Relaxed structures from a DFT study of the gas-phase ligand exchange GaF3 + BBr3 → GaBrF2 + BBr2F

They can include metastable forms and fragments. Learned potentials proposed many of the starting structures.

The products' complex (1 B, 3 Br, 3 F and 1 Ga atoms, singlet), relaxed in ωB97X-D3(BJ):
8
pbc="F F F"
Ga -0.055 -0.806 -1.419
F 1.513 -0.229 -1.907
F -1.402 -0.379 -2.431
F -0.442 0.894 0.038
Br -0.241 -2.42 0.138
B 0.015 0.95 1.311
Br -1.246 1.239 2.675
Br 1.859 0.75 1.595
